Calculated properties

According to RPA, on RPBE's structures, a (0001)-oriented hexagonal SrCu surface (#194) (sites: 1) has an adsorption energy ΔE_ads of N at the random-phase approximation (RPA) level of -0.02 eV.
At the r2SCAN+rVV10 level, HfNi3 (Pmmn) shows a D_calc of 11.72 g/cc, a decomposition energy ΔEd (compound minus competing phases) of 65 meV per atom, an E_coh of 5.80 eV per atom and a DOS(EF) of 0.39 per eV per atom.
At the RPBE level, a (112)-oriented orthorhombic Gd₂Ni₂Sn surface (#71) shows a H adsorption energy (RPBE) of -0.60 eV, a RPBE Ead(CO) of -1.49 eV and a relative adsorption energy Ead(H) − Ead(CO) at the RPBE level of 0.89 eV.
At the G0W0 from r2SCAN, before the exciton level, Cs2Li2TiO4 (P-1) shows a calculated fundamental gap from G0W0 without electron–hole interaction of 6.51 eV.
According to r2SCAN, Au3HfTe4 (P-43m) has a volume per atom of 30.3 Å³/atom.
At the r2SCAN+rVV10 level, MgBe2Te3 (Cmc21) shows a shear modulus G of 27 GPa and a Young's modulus E of 69 GPa.
At the r2SCAN+rVV10 level, MgSc₂Se₄ spinel shows a D_calc of 4.14 g/cc, a decomposition energy ΔEd (compound minus competing phases) of 1 meV per atom and an E_coh of 4.84 eV per atom.
At the RPBE level, the (111) surface of Fe6SiB2 (Immm) shows an O adsorption energy (RPBE) of -0.337 eV.
According to r2SCAN+rVV10, K2C2O4 (Pbam) has a calculated band-gap energy of 3.07 eV.
At the r2SCAN+U+rVV10 level, cubic TiV₂O₄ (#227) shows a D_calc of 4.63 g/cc and a decomposition energy ΔEd (compound minus competing phases) of 7 meV per atom.
At the r2SCAN level, a neutral vacant N site in hexagonal Hf₄AlC₂N (#194) shows a change in total cell magnetization due to one vacancy of 0.00 μ_B.
At the the study of doping limits (r2SCAN+rVV10, against HSE06's band edges) level, rhombohedral MgCdTe₂ (#160) shows an n-type doping limit (E_CBM − EF) of -0.03 eV and a p-type doping limit relative to the valence band maximum of 0.07 eV.
At the PBEsol level, B20 RuGe (#198) shows a magnetization M of 0.00 μB/atom.
At the PBEsol level, Fe3GaSi2 (P-3m1) shows a volume per atom of 10.6 Å³/atom.
According to HSE06, rhombohedral YIn₃Se₆ (#146) has a calculated band-gap energy of 1.07 eV.
According to HSE06, orthorhombic Bi₂Fe₄O₉ (#55) has a calculated smallest direct gap of 3.60 eV, a D_calc of 6.36 g/cc and a decomposition energy ΔEd (compound minus competing phases) of -17 meV per atom. When it is measured, the density is 6.51 g/cm³ (orthorhombic, ceramic). When Bi2Fe4O9 (Pbam) is measured, the smallest direct gap is 2.8 eV (film, optical).
According to r2SCAN, MgZrN2 (I41/amd) has a bulk modulus B0 of 198 GPa.
At the HSE06 with spin-orbit coupling level, AgInSiSe4 (I-4) shows a minimum direct gap minus fundamental gap from HSE06 with spin-orbit coupling of 0.00 eV and an Eg(HSE06) − Eg(HSE06+SOC) of 0.02 eV.
According to r2SCAN+rVV10, Sc10Ga3Sb3 (P-62m) (remark: the magnetic order is undecided) has a magnetization M of 0.04 μB/atom.
According to r2SCAN+rVV10, a (102)-oriented orthorhombic Pb₂₃MgO₂₄ surface (#38) has a surface energy σ of 0.39 J m-2.
According to PBEsol, orthorhombic Ti₂NbC₃ (#62) has a shear modulus G of 209 GPa and a Young's modulus E of 505 GPa.
According to r2SCAN+rVV10, cubic spinel CdIn₂O₄ has an E_form of -1.75 eV per atom.
According to r2SCAN+rVV10, Cu2HgGeTeSe3 (Cm) has a volume per atom of 24.2 Å³/atom.
At the r2SCAN level, CaBi4O8 (P-1) shows a volume per atom of 17.1 Å³/atom.